{"formula": "WC-type molybdenum mononitride", "case": "antimony substituting for molybdenum (Sb_Mo), 5.56% Sb", "xc": "DFT (r2SCAN)", "lattice parameter a [Å]": 2.880, "c-axis lattice parameter [Å]": 2.883, "average distance from the dopant site to its 6 nearest neighbors [Å]": 2.371, "relative change in volume per atom [%]": 2.783}
{"formula": "Cl6KLiPd", "sg": "P312, trigonal", "case": "bromine substituting for chlorine (Br_Cl), 1 in 36", "xc": "RS-DDH", "calculated largest spacing between adjacent energy levels near the Fermi level [eV]": 3.806, "calculated energy gap between occupied and unoccupied states [eV]": 3.806}
{"formula": "Cd3MgS3Se", "sg": "P3m1, trigonal", "case": "neutral vacancy on the cadmium sublattice (V_Cd) (site 3 of 3), 32-atom cell, from the pure elements", "xc": "r²SCAN+D3(BJ)", "remark": "doubtful: it includes the strain energy of another functional's geometry", "ΔE_f [eV]": 4.06}
{"formula": "Cu5Hg2Ga", "sg": "Fmmm", "xc": "mBEEF", "density of states within about 0.4 eV of the Fermi energy [states/eV per atom]": 0.233}
{"formula": "HfNi2Si2", "sg": "I4/mmm, tetragonal", "case": "potassium substituting for hafnium (K_Hf), 1 in 5", "xc": "DFT (r2SCAN)", "lattice parameter a [Å]": 3.801, "c-axis lattice parameter [Å]": 9.543, "average distance from the dopant site to its 16 nearest neighbors [Å]": 3.018, "relative change in volume per atom [%]": 3.342}
{"formula": "Ca2Zn7Al", "sg": "P-4m2", "case": "Ta substituting for Ca, 1 in 8", "xc": "DFT (PBEsol)", "substitution energy E_sub [eV]": 2.47}
{"formula": "Al3CoSn2Y3 (10-10)", "sg": "P-62m, hexagonal", "case": "6.2 Å film", "xc": "DFT (LDA)", "remark": "doubtful", "density of states within about 0.2 eV of the Fermi energy [states/eV per atom]": 0.785}
{"formula": "Al3N7Sc4", "sg": "Cm, monoclinic", "case": "neutral vacancy on the scandium sublattice (V_Sc) (site 1 of 4), 42-atom cell", "xc": "r²SCAN+D3(BJ)-ATM", "remark": "doubtful", "total magnetic moment per cell [Bohr magnetons]": 1.05}
{"formula": "NOSc2 (001)", "sg": "C2/c, monoclinic", "case": "6.7 Å film", "xc": "DFT (r2SCAN)", "work function φ [eV]": 1.82}
{"formula": "C3La2Mo2", "sg": "C2/m, monoclinic", "xc": "DFT (r2SCAN)", "lattice parameter a [Å]": 12.45, "lattice parameter b [Å]": 3.482, "c-axis lattice parameter [Å]": 6.004, "crystal density [g/cm^3]": 7.250, "mean nearest-neighbour (NN) spacing [Å]": 2.220, "interaxial angle β in the conventional cell [°]": 117.1}
{"formula": "BaGaZn3", "sg": "I4mm, tetragonal", "case": "neutral interstitial zinc (Zn_i), 25-atom cell, from the pure elements", "xc": "DFT (r2SCAN)", "ΔE_f [eV]": 0.91}
{"formula": "Zr2NbCN2", "sg": "I4/mmm", "case": "neutral Nb vacancy, 30-atom cell, from the pure elements", "xc": "r²SCAN+SOC", "remark": "doubtful: it includes the strain energy of another functional's geometry", "ΔE_f [eV]": 3.08}
{"formula": "BiSiTe3", "sg": "P-31m, trigonal", "case": "atomically thin sheet, 2 layers", "xc": "r²SCAN+D3(BJ)", "cleavage energy [J m⁻²]": 0.28}
{"formula": "VNbO4", "sg": "C2/m", "case": "(001) surface, 6.2 Å film", "xc": "DFT (PBEsol)", "density of states within about 0.2 eV of the Fermi energy [states/eV per atom]": 0.589, "spin polarization near the Fermi level [%]": 96.71, "maximum local spin moment [Bohr magnetons]": 1.407}
{"formula": "CsF6LaPb", "sg": "P3, trigonal", "case": "neutral lithium interstitial defect (Li_i), 27-atom cell", "xc": "GAM", "total magnetic moment per cell [Bohr magnetons]": 1.002, "maximum local spin moment [Bohr magnetons]": 0.190}
{"formula": "Al5Co2Hf (100)", "sg": "I4/mmm, tetragonal", "case": "9.8 Å film", "xc": "N12", "calculated band-gap energy [eV]": 0.00}
{"formula": "AlLaPt4Zn2", "sg": "R-3m, rhombohedral", "xc": "DFT (r2SCAN)", "lattice parameter a [Å]": 4.294, "c-axis lattice parameter [Å]": 26.27}
{"formula": "F7IPb4", "sg": "Cmcm, orthorhombic", "case": "neutral vacancy on the fluorine sublattice (V_F) (11-fold site), 24-atom cell", "xc": "DFT (r2SCAN)", "total magnetic moment per cell [Bohr magnetons]": 1, "maximum local spin moment [Bohr magnetons]": 0.076}
{"formula": "orthorhombic ruthenium diboride", "xc": "mTASK", "density of states within about 0.4 eV of the Fermi energy [states/eV per atom]": 0.190}
{"formula": "NbCrCo", "sg": "Amm2", "case": "neutral Nb-on-Co antisite (next to 4 Co, 2 Cr and 6 Nb), 36-atom cell, from the pure elements", "xc": "SCAN+rVV10", "remark": "doubtful: it includes the strain energy of another functional's geometry", "ΔE_f [eV]": 0.84}
{"formula": "MgSc3Se8Y3", "sg": "R-3m, rhombohedral", "case": "neutral interstitial scandium (Sc_i), 30-atom cell, from the pure elements", "xc": "DFT (PBEsol)", "ΔE_f [eV]": -0.51}
{"formula": "La2PtPd", "sg": "R-3m", "case": "(11-20) surface, 8.4 Å film", "xc": "r²SCAN+SOC", "density of states within about 0.2 eV of the Fermi energy [states/eV per atom]": 0.669}
{"formula": "Bi2ClO4Tm", "sg": "P4/mmm, tetragonal", "case": "neutral vacancy on the chlorine sublattice (V_Cl), 32-atom cell, from the pure elements", "xc": "DFT (r2SCAN)", "remark": "doubtful: the cells may be in different spin or electronic states, so their differences needn't come from the stated change", "ΔE_f [eV]": 3.56}
{"formula": "Mn2O5Sr2", "sg": "Pbam, orthorhombic", "case": "titanium substituting for manganese (Ti_Mn), 1 in 8", "xc": "r²SCAN+rVV10", "remark": "not the ground state", "calculated energy gap between occupied and unoccupied states [eV]": 0.000}
{"formula": "C14 CeOs2", "sg": "P63/mmc", "case": "(10-10) surface, 13.8 Å film", "xc": "DFT (PBEsol)", "surface energy [J m⁻²]": 2.29}
{"formula": "Pt3Cu2", "sg": "R-3m", "xc": "N12", "density of states within about 0.2 eV of the Fermi energy [states/eV per atom]": 0.788}
{"formula": "AuCr4GaS8", "sg": "F-43m, cubic", "case": "neutral vacancy on the chromium sublattice (V_Cr), 28-atom cell, from the pure elements", "xc": "DFT (r2SCAN)", "remark": "not the ground state", "ΔE_f [eV]": 4.42}
{"formula": "GeSi7", "sg": "Pmn21", "case": "neutral Si-on-Ge antisite, 32-atom cell", "xc": "HLE17", "calculated largest spacing between adjacent energy levels near the Fermi level [eV]": 1.499, "calculated energy gap between occupied and unoccupied states [eV]": 1.499}
{"formula": "Mo2S4Se3TeV2", "sg": "Pm, monoclinic", "xc": "MACE-MPA-0 (machine-learned potential)", "remark": "doubtful: it includes the strain energy of another functional's geometry", "E_form [eV atom⁻¹]": -0.69}
{"formula": "La2RhBi4", "sg": "P-4m2", "case": "neutral La interstitial, 28-atom cell", "xc": "DFT (PBEsol)", "density of states within about 0.4 eV of the Fermi energy [states/eV per atom]": 0.586}
{"formula": "Cu3Au-type Ir3Ti", "case": "manganese substituting for iridium (Mn_Ir), 1 in 24", "xc": "DFT (r2SCAN)", "lattice parameter a [Å]": 3.851, "average distance from the dopant site to its 12 nearest neighbors [Å]": 2.729, "relative change in volume per atom [%]": -0.021}
{"formula": "MgScRh4", "sg": "F-43m", "case": "neutral Mg vacancy, 24-atom cell, from the pure elements", "xc": "DFT (r2SCAN)", "remark": "doubtful: it includes the strain energy of another functional's geometry", "ΔE_f [eV]": 2.77}